Computed values

A neutral Si vacancy defect (site 2 of 6) in SnSi6 (C2/m) (42-atom simulation cell) was studied in PBEsol, where its computed gap between the highest occupied and lowest unoccupied levels equals 0.000 eV.
A neutral W-on-Te antisite in WMo3Se6Te2 (Imm2) (24-atom cell) was studied in optB88-vdW, where its computed gap between the highest occupied and lowest unoccupied levels equals 0.000 eV.
Within HSE06, In4N3As (P3m1) is found to have a computed gap between the highest occupied and lowest unoccupied levels of 0.000 eV.
Within HISS, a sheet of PdCo2Ta4Se12 (remark: doubtful: the moment doesn't fit the electron count, so bands are partly filled on this k-mesh) is found to have a computed gap between the highest occupied and lowest unoccupied levels of 0.000 eV and a maximum site-projected spin moment of 0.185 μ_B.
Within HSE06, a neutral Se vacancy defect (4-fold site) in KRbSe5 (Cm) (28-atom simulation cell) (remark: doubtful: a missing or small moment may come from starting with too little spin, or none) is found to have a computed gap between the highest occupied and lowest unoccupied levels of 0.000 eV.
B substituting for C (site 1 of 3) in Ag2CO3 (P-6) (1 in 6) was studied in DD-r2SCANH, where its computed gap between the highest occupied and lowest unoccupied levels equals 0.970 eV and its maximum site-projected spin moment equals 0.146 μ_B.
Within HSE06, neutral antisite Sb on the Ga sublattice (site 4 of 7) in Ga7As3Sb4 (Cm) (42-atom simulation cell) is found to have a computed gap between the highest occupied and lowest unoccupied levels of 0.000 eV, a total magnetic moment per cell of 0.000 μ_B and a maximum site-projected spin moment of 0.000 μ_B.
P substituting for N (site 2 of 4) in Sc5Al3N8 (P2/m) (1 in 16) was studied in PBEsol, where its computed gap between the highest occupied and lowest unoccupied levels equals 0.000 eV.